Calculated properties

When monoclinic ordered IrSi0.25Ge0.75 (Cm) is calculated with MACE-MPA-0 (machine-learned potential), the VRH shear modulus G is 72.39 GPa and the Young's modulus (Voigt–Reuss–Hill average) is 190.0 GPa.
We ran GFN1-xTB (tight binding) on Bi3SbTe6 (R3m) (-2.4% biaxial strain in the (0001) plane, other dimensions held) and found that its strain energy Es is 11.08 meV atom⁻¹ and its average of the two in-plane principal stresses (tension taken as positive) is -2.549 GPa.
When CsCl-type YZn is calculated with WC, the DOS within ~0.2 eV of EF is 1.147 states/eV per atom, the mean Fermi velocity ⟨vF⟩ is 2.983 10⁵ m/s, the Drude ħω_p (rms average over x, y and z) is 4.143 eV and the (ρλ)_avg over directions is 10.74 10⁻¹⁶ Ω m².
When trigonal MgCo3O4 (P3m1) is calculated with PET-OMat-S (machine-learned potential), the minimum optical phonon frequency ω_min at the Γ point (imaginary modes negative) is 59.77 cm-1.
When LaCeNiO4 (I4mm) is calculated with PBE (remark: doubtful), the E_form is -2.57 eV atom⁻¹.
When tetragonal ordered Al0.75In0.25 (I4/mmm) is calculated with PBEsol, the total DOS at the Fermi energy is 0.450 states/eV per atom and the mean Fermi velocity ⟨vF⟩ is 14.11 10⁵ m/s.
We ran r2SCAN on cubic Li2InSn (Fm-3m) (under 4 GPa pressure) (remark: doubtful) and found that its mean Fermi velocity ⟨vF⟩ is 12.60 10⁵ m/s.
We ran PBEsol on tetragonal ordered Zr0.5Ti0.5N (P4/mmm) and found that its cell volume per atom is 10.7 Å³ per atom.
When monoclinic Sn6PbSi3 (Cm) (-4.5% axial strain in the [100] direction) is calculated with SevenNet-l3i5 (machine-learned potential), the strain energy Es is 9.305 meV atom⁻¹ and the applied uniaxial stress (σ > 0 for tension) is -2.012 GPa.
We ran PBEsol on orthorhombic Zr2Ti2NbN5 (Immm) ((100) biaxial strain, ε = +1.5%) and found that its cell volume per atom is 10.8 Å³ per atom.
When wurtzite GaSb (P63mc) (-1% axial strain in the [11-20] direction) is calculated with SevenNet-0 (machine-learned potential), the minimum optical phonon frequency ω_min at the Γ point (imaginary modes negative) is 46.48 cm-1.
We ran PBE0@PBE on YAgSTe (Pmm2) (-1% biaxial strain in the (001) plane) and found that its calculated min. direct gap is 1.974 eV.
When trigonal Sn2HfS6 (P-3m1) is calculated with r2SCAN+D3(BJ), the electron effective mass m* is 0.54 mₑ.
We ran SevenNet-l3i5 (machine-learned potential) on Ca2SnPBr3 (P4/mmm) (+1.5% uniaxial strain along [100]) and found that its strain energy Es is 1.318 meV atom⁻¹ and its applied uniaxial stress (σ > 0 for tension) is 0.926 GPa.
When Cd2HgZnS4 (P3m1) (P3m1 order with 10% unlike pairs) is calculated with PET-OMAD-S+D3(BJ) (machine-learned potential), the cell volume per atom is 22.8 Å³ per atom.
When hcp Mg (P63/mmc) ((11-20) biaxial strain, ε = -2.4%) is calculated with LDA, the DOS within ~0.2 eV of EF is 0.390 states/eV per atom and the mean Fermi velocity ⟨vF⟩ is 9.902 10⁵ m/s.